According to HSE06@PBE, β-lithium phosphate has a calculated direct band gap of 7.799 eV. Experiment gives Li3PO4 (γ, Pnma) a band gap of 8.0 eV (single crystal). According to PBEsol, TiSiO4 (titanium orthosilicate) [Cmmm] has a bulk modulus B of 257 GPa. According to PBEsol, Mg3ZnO4 [Cmmm] (uniaxially strained by -2.4% along [010], zero transverse strain) (remark: without LO-TO splitting) has a top zone-centre optical mode of 568 cm-1. According to MACE-MPA-0 (machine-learned potential), Co4InGa [P-6m2] has a polycrystalline shear modulus in the Voigt-Reuss-Hill approximation of 43.32 GPa, an isotropic Young's modulus in the Voigt–Reuss–Hill (VRH) scheme of 119.6 GPa, an elastic stiffness coefficient c11 of 265.7 GPa, an elastic stiffness coefficient c12 of 170.8 GPa, an elastic stiffness coefficient c13 of 76.58 GPa and an elastic stiffness coefficient c33 of 325.3 GPa.